Computed values

At the LAK on r2SCAN geometries level, an O atom (bonded to 1 Ga and 2 Zn; 3.07 Å from the defect) at an O vacancy (charge 0; the missing O was bonded to 2 In and 1 Ga; nearest metals Ga at 1.8 Å, In at 1.8 Å, In at 2.7 Å, Ga at 2.9 Å and Zn at 3.3 Å) in a-InGaZnO4 (low density, 5.53 g/cc) (remark: such values missed their lab check; a learned potential made the glass) shows a nuclear quadrupole coupling constant C_Q of ¹⁷O of 4.44 MHz.